DFT results

Task: estimate the PET-OMAD-S (machine-learned potential) result for MgAg₂SiS₄ (I4̄2m, No. 121).
Answer: bulk modulus 64 GPa

Q: What does PET-OMat-S (machine-learned potential) give for La₆P₄TeSe (C2/m, No. 12)?
A: The bulk modulus is 67 GPa.